Computed values

[r2SCAN+rVV10] W(110) surface covered by half a monolayer of oxygen on triply coordinated sites in a (2×1) pattern, reaction MoCl5 → MoCl4* + Cl* at a full inhibitor layer of butanethiol (bound by BuSH → C4H9S* + ½ H2; 5.3 per nm²), less one molecule per cell,, slab cell with a surface area of 1.70 nm² (remark: not checked against measurements; an unconfirmed saddle; the reference layer relaxed to a lower form): ΔE‡ relative to the separated reactants = -1.13 eV, transition-state destabilization by the inhibitor (positive if raised), inhibited minus uninhibited surface at their respective best sites = 1.24 eV
[transition-state theory on r2SCAN+rVV10] a-HfO2 (6.7 OH/nm²), reaction O-[C6H12BO2]* + HfCl4 → O-HfCl3* + [C6H12BO2]Cl at a full inhibitor layer of pinacolborane (bound by HBpin + H* → BC6H12O2* + H2; 3.3 per nm²), cell footprint 1.19 nm², gas pressure set to 10 Pa (remark: not checked against measurements; a surface atom is drawn up, over an unknown barrier; an unconfirmed saddle; includes a rearrangement of the surface; one patch of a glass that a learned potential made; other bonds change too; the top may be a constrained point on the way into the layer; with estimated vibrations): log10(net TOF / s⁻¹) at 150 °C, without competing reactions = -14.3, log10(net TOF / s⁻¹) at 250 °C, without competing reactions = -11.8, log10(net TOF / s⁻¹) at 350 °C, without competing reactions = -10.1